NiSn (space group #194), -0.75% strain applied along the [0001] axis by PET-MAD-S 1.6 (machine-learned potential) => lowest optical phonon at the zone centre (negative if imaginary) 135.6 cm⁻¹
NaZnSeH (space group #166), (112̄0) plane strained biaxially by -1.5% by r2SCAN => lowest optical phonon at the zone centre (negative if imaginary) 52.36 cm⁻¹, mean electronic relative permittivity 4.637, long-wavelength refractive index (mean over directions) 2.153
ScAgZrS4 (space group Imma) by PET-OMAD-S (machine-learned potential) => lowest optical phonon at the zone centre (negative if imaginary) 65.50 cm⁻¹, mean lattice thermal conductivity at 300 K 2.443 W/(m K), mean lattice thermal conductivity at 300 K with a single isotope of each element 2.452 W/(m K)
ordered ZnS₀.₈Te₀.₂ (space group #160) by PBEsol => lowest optical phonon at the zone centre (negative if imaginary) 35.29 cm⁻¹